First-principles data

Crystal & Symmetry & System & Method & Result \\
\hline
chalcopyrite CuAlSe2 & I-42d & +3% biaxial strain parallel to (001) & GGA-PBEsol & energy relative to the unstrained cell 8.915 meV/atom; mean in-plane stress, positive in tension 2.210 GPa \\
In3GaP3Bi & Pmm2 & - & GGA-PBE & density of states within about 0.2 eV of the Fermi level 0.056 states/eV per atom \\
ZrMoS5 & I4mm & - & GGA-PBE & volume 35 Å³ per atom \\
Zr2VN & P63/mmc & - & GGA-PBEsol & density of states within about 0.2 eV of the Fermi level 0.996 states/eV per atom; spin polarisation near the Fermi level 27.93 %; largest spin moment on one atom 1.091 μB \\